Calculated properties

According to PBE, Th2Ga intermetallic in No. 140 has a net magnetic moment of 0.00 μB per atom.